crystal  space group  system  theory  frequency below which heat is carried in 100 nm grains (50%) [cm-1]  frequency below which heat is carried in 100 nm grains (90%) [cm-1]
Gd5As2O10I  C2/m  at 600 K  r2SCAN meta-GGA  66  466
BiNiIO6  P-31c  at T = 600 K  r2SCAN meta-GGA  66  406
Sr3BiAlO6  P2_1/c  at T = 600 K  r2SCAN meta-GGA  65  494
CoSbS  Pbca  at T = 600 K  r2SCAN meta-GGA  81  155
YScSe3  Pnma  at T = 300 K  r2SCAN meta-GGA  60  183
CuSeO4·H2O  P-1  at T = 300 K  r2SCAN meta-GGA  60  185
LaAlIrO6  P-31c  at T = 600 K  r2SCAN meta-GGA  70  229
Mg3N2  Ia-3  at 600 K  r2SCAN meta-GGA  118  279